Task: estimate the r²SCAN on r²SCAN+rVV10 geometries result for a surface W atom (bonded to 10 W, and to Si of the adsorbate; level with the adsorbate-free surface's top heavy atom) beside reacted SiMe2(NMe2)2 (split into C5H15N2Si (on W) and CH3 (on W)) on pristine W(110) (areal coverage of 0.88 per square nanometer) (remark: other products may be lower).
Answer: ground-state Bader charge of W 0.01 e and net Bader charge of the core-ionized tungsten atom, core-hole charge included -0.64 e